With PBE0-D3(BJ), we obtain for the gas-phase reaction Hf(NMe2)3(NiPr2) → HfH(NMe2)3 + iPrN=CMe2 a transition-state imaginary wavenumber (magnitude) of 132 cm-1, a C···H separation in the TS structure for the bond undergoing scission of 2.018 Å, a Hf···N separation in the TS structure for the bond undergoing scission of 2.425 Å and a forming Hf-H bond length in the transition state of 1.940 Å.

When Pt2Si (I4/mmm) is measured, a = 3.933, c = 5.91 Å (α, ZrH2 type, at 34 at.% Si). With DFT-r2SCAN, we obtain for Pt2Si [I4/mmm, no. 139] a unit cell dimension a of 3.943 Å and a length of lattice vector c of 5.959 Å.

With transition-state theory on optB88-vdW//r2SCAN+rVV10, we obtain for the reaction Hf(NMe2)4 → Hf(NMe2)3* + NMe2* (Hf(NMe2)4 = tetrakis(dimethylamido)hafnium) at a full inhibitor layer of acetic acid (bound by AcOH → C2H3O2* + ½ H2; 6.8 per nm²) on Co(0001) (clean surface) (A = 1.47 nm², P = 10 Pa) (remark: not checked against measurements; a structure isn't fully relaxed; from a constrained structure, not a true saddle; the inhibitors move aside, over an unknown barrier; with estimated vibrations) a log k (base 10, k in s⁻¹) for the surface reaction from the adsorbed state at 250 °C of -23.3.

With ωB97M-V/SMD//B3LYP-D4, we obtain for the aqueous scission of the hafnium–oxygen bond in Hf(OH)3-OHf(OH)3 (a molecular model for HfO2) by HF in the presence of H3O⁺ (3 additional explicit water molecules, 1 M preassociated etchant, incoming ligand binds to the metal first) (remark: this method missed its lab check; includes the metal's uptake of water; the metal may hold too few waters; forms with a further bridge, which can be much lower, were left out) a complexation free energy at 25 °C (reactant complex minus separated reactants) of -167.6 kJ mol⁻¹, an activation free energy from the separated reactants to the first transition state (Hf–F bond formation) at 25 °C of -124.3 kJ mol⁻¹, a ΔG(INT) relative to isolated reactants (bond unbroken, new metal-bound group other than H₂O, T = 25 °C) of -206.0 kJ mol⁻¹, a ΔG(isolated reactants → transition state 2) for cleavage of the Hf–O bond at 25 °C of -138.5 kJ mol⁻¹ and a Gibbs free energy of the product complex relative to the separated reactants at 25 °C of -186.8 kJ mol⁻¹.

Calculations on C on S's site in 2H-MoS2 [P63/mmc] (2H polytype, at the measured lattice, charge 0, atom: C with 3 Mo at 2.01 to 2.02 Å and 1 S at 2.54 Å, part of the defect) with DFT-r2SCAN yield a net Bader charge on C in the ground state of -0.85 e.

Calculations on an O atom (bonded to 1 Ga and 3 Zn; to 1 Ga and 2 Zn without the defect; 3.22 Å from the defect) at an O vacancy holding two H (charge +2; as one H on metal and a hydroxyl; the missing O was bonded to 2 Ga and 2 Zn; nearest metals Ga at 1.8 Å, Zn at 2.6 Å, Zn at 2.9 Å, Ga at 3.0 Å and Zn at 3.1 Å) in Ga-Zn-O in the amorphous phase (Ga:Zn at. ratio 1:1) with HSE06 on r2SCAN geometries (remark: such values missed their lab check; a learned potential made the glass; the sign means little, as η is near 1) yield a NQCC C_Q for ¹⁷O of 3.00 MHz.

With r2SCAN+rVV10, we obtain for HF on clean Pd(111) (intact molecule, surface coverage 0.95 nm^-2) an E_def(surface) of 0.00 eV, an adsorbate deformation energy of 0.02 eV, an interaction energy between the deformed adsorbate and the deformed surface of -0.29 eV, a non-local dispersion part of the adsorption energy of -0.08 eV, a ΔZPVE upon adsorption of 0.01 eV and a highest harmonic vibrational frequency of the adsorbate of 3639 cm-1.

With PBEsol on rescaled r2SCAN geometries, we obtain for a free-standing [111] nanowire (d = 1.64 nm) of Mo [Im-3m, no. 229] (37-atom repeat unit, axial transport at 300 K) (remark: not checked against measurements; the k-mesh may miscount a channel) a ballistic conductance G_b with E_F shifted by -0.2 eV of 33.7 G₀, a ballistic conductance G_b with E_F shifted by -0.1 eV of 36.3 G₀, a ballistic conductance G_b with E_F shifted by +0.1 eV of 37.2 G₀ and a ballistic conductance G_b with E_F shifted by +0.2 eV of 41.9 G₀.

With LDA on r2SCAN+rVV10 geometries, we obtain for an isolated AlN(0001) slab of 6 cation planes built from the P6_3mc wurtzite phase (4 each of Cl⁻ and H⁺ adsorbed on the positive and negative surfaces, respectively, per 2×2 cell of 33 Å²) (remark: not checked against measurements; unsure, as the film's gap is nearly or fully closed in r2SCAN+rVV10; sensitive to the arrangement of H) a vacuum level of the positively polarized surface relative to the negatively polarized surface of 4.74 eV.

With r2SCAN ΔSCF, we obtain for a Si dopant on a Ga site paired with the Ga vacancy in cubic AsGa (charge -2, atom: As with 3 Ga at 2.42 Å, 2.2 Å from the defect) (remark: such values missed their lab check; one k-point can split like atoms by about 0.3 eV) a ΔE_B(As 3d) relative to the perfect crystal of -1.16 eV, an initial-state contribution to the As 3d core-level shift relative to the perfect crystal of -1.15 eV and a final-state relaxation contribution to the As 3d BE shift from the perfect-lattice value of -0.01 eV.

Calculations on WAs2 [C2/m] (r2SCAN structure, axes b < c < a) with r2SCAN + SOC yield a resistivity-mean free path product ρλ in the constant-λ approximation (from the orientationally averaged conductivity) of 26.2 ×10⁻¹⁶ Ω m².

With B2GP-PLYP-D3(BJ)//ωB97X-D3(BJ), we obtain for dissociative electron attachment to gas-phase GeOI2 yielding GeI2⁻ + O (remark: not checked against measurements) a 0 K thermochemical limit for the reaction of 1.77 eV.

With LAK on r2SCAN geometries, we obtain for an O atom (of a hydroxyl; neighbours Zn at 2.03 Å (which has 5 O), In at 2.11 Å (6 O), Zn at 2.23 Å (6 O); H at 0.967 Å; 0.97 Å from the defect) at interstitial H (charge +1; as a hydroxyl; nearest metals Zn at 2.4 Å, In at 2.4 Å, Zn at 2.5 Å, Zn at 2.7 Å and Zn at 2.7 Å) in a-InGaZnO (In:Ga:Zn = 1:3:2) (remark: such values missed their lab check; a learned potential made the glass) a NQCC C_Q for ¹⁷O of -6.99 MHz and an EFG asymmetry parameter η of 0.63.

Calculations on the gas-phase reaction Y(OMe)3 → YH(OMe)2 + HCHO with r2SCAN-D4//PBE0-D3(BJ) (remark: not checked against measurements; the saddle lies below the separated products) yield a H_TS − H_reactants at 298 K, single step of 185.3 kJ mol⁻¹.

With RPBE//rev-vdW-DF2, we obtain for 1,3-CHD/Ru(10-11) (1.59 nm² cell, chd: 1,3-cyclohexadiene) (remark: not checked against measurements; at best metastable in rev-vdW-DF2) an average chemisorption or physisorption energy per adsorbate at 0.6 per nm², negative if bound of -0.95 eV and an average chemisorption or physisorption energy per adsorbate at 2.5 per nm², negative if bound of -0.95 eV.

With CCSD(T)//PBE0-D3(BJ), we obtain for the gas-phase reaction La(NHtBu)3 → La(NHtBu)2 + NHtBu (remark: not checked against measurements) a ΔH_diss(298 K) of the bond of 367.7 kJ mol⁻¹.